MgCd2ZnS3O (Pm) by rMS-RPBEl (remark: doubtful: it includes the strain energy of another functional's geometry) → mixing energy relative to MgCd<sub>2</sub>ZnO<sub>4</sub> and MgCd<sub>2</sub>ZnS<sub>4</sub> in the Pm structure 40.95 meV/atom